Computed values

| Crystal | Space group | Theory | Result |
|---|---|---|---|
| ZnCrPa2O8 | C2/m | r²SCAN | largest spin moment within a sphere 1.65 μB |
| AgSb2F12 | P-1 | r²SCAN+rVV10 | largest spin moment within a sphere 0.62 μB |
| FeHf(SO4)3 | Cc, no. 9 | r²SCAN+U | largest spin moment within a sphere 3.51 μB; mean spin splitting in the top 1 eV of filled states 0.003 eV; mean spin splitting in the bottom 1 eV of empty states 0.015 eV; best other order less best altermagnet 1.3 meV per magnetic atom |
| MnCo2Zn | P4/mmm, no. 123 | r²SCAN | largest spin moment within a sphere 2.94 μB |